First-principles data

r2SCAN meta-GGA gives B2 ZnY a phonon energy at which the cumulative resistivity at 77 K reaches 50% of its total of 11 meV.

PBEsol+SOC predicts that platinum monosilicide (PtSi) in Cmcm, orthorhombic has a phonon energy at which the cumulative resistivity at 77 K reaches 50% of its total of 8.6 meV.

r2SCAN meta-GGA predicts that AuPt4Y in F-43m, cubic has a phonon energy at which the cumulative resistivity at 77 K reaches 50% of its total of 5.8 meV.

PBEsol+SOC predicts that Pt5Mg2B in I4mm, tetragonal has a phonon energy at which the cumulative resistivity at 77 K reaches 50% of its total of 9.7 meV.

r2SCAN meta-GGA predicts that Nb2CTeSe in P3m1, trigonal has a phonon energy at which the cumulative resistivity at 77 K reaches 50% of its total of 17 meV.

r2SCAN meta-GGA predicts that Au2Na in Fd-3m, cubic has a phonon energy at which the cumulative resistivity at 77 K reaches 50% of its total of 6.8 meV.

r2SCAN meta-GGA predicts that Zn5Pd4Rh in P4/mmm, tetragonal has a phonon energy at which the cumulative resistivity at 77 K reaches 50% of its total of 11 meV.